Q: What does MACE-MPA-0 (machine-learned potential) give for KCu₄O₃ (space group P4/mmm, no. 123)?
A: The minimum optical phonon frequency ω_min at the Γ point (imaginary modes negative) is -167.9 1/cm.

Task: estimate the rigid-ion Morse (force field) result for SnGeO₄ (space group Cmmm, no. 65) (+3% [001] uniaxial strain, lateral dimensions fixed).
Answer: minimum optical phonon frequency ω_min at the Γ point (imaginary modes negative) 113.3 1/cm

Task: estimate the PET-MAD-S 1.6 (machine-learned potential) result for B₂NP (space group P3m1, no. 156) (biaxially strained by +2% in the (112̄0) plane).
Answer: minimum optical phonon frequency ω_min at the Γ point (imaginary modes negative) 304.8 1/cm

Q: What does PET-OMat-S (machine-learned potential) give for Ba₂AgAuBi₂ (space group P6̄m2, no. 187)?
A: The minimum optical phonon frequency ω_min at the Γ point (imaginary modes negative) is 18.66 1/cm.

Q: What does DFT-PBEsol give for tetragonal PdO (space group P42/mmc)?
A: The minimum optical phonon frequency ω_min at the Γ point (imaginary modes negative) is 157.0 1/cm.

Task: estimate the DFT-PBEsol result for a sheet of WTe2 (+0.8% uniaxial strain in its plane, at right angles to a shortest lattice vector).
Answer: minimum optical phonon frequency ω_min at the Γ point (imaginary modes negative) 121.9 1/cm

Task: estimate the PET-OMat-S (machine-learned potential) result for GeSiN₂O (space group Cm, no. 8) (biaxially strained by -1.5% in the (001) plane).
Answer: minimum optical phonon frequency ω_min at the Γ point (imaginary modes negative) 201.5 1/cm

Q: What does PBE+D3(BJ) give for 1T-tantalum(IV) sulfide (+1% [11̄00] uniaxial strain, lateral dimensions fixed)?
A: The minimum optical phonon frequency ω_min at the Γ point (imaginary modes negative) is 224.2 1/cm.